Computed values

We ran r2SCAN+rVV10//rev-vdW-DF2 on the reaction Ru(C2H5)Cp(CO)2* → Ru(cyclo[CCHCHCHCH])(C2H5)(CO)2* + H* on Ru(10-15) precovered with 4.1 C2H5 per nm² (slab cell with a surface area of 1.69 nm²) (remark: the same calculation in rev-vdW-DF2 missed its lab check on clean surfaces' barriers; the barrier may be far too high, as the path may not begin at the reactant's lowest pose; it binds differently on the clean surface) and found that its ETS(covered) − ETS(clean), both relative to the gas phase is 1.75 eV.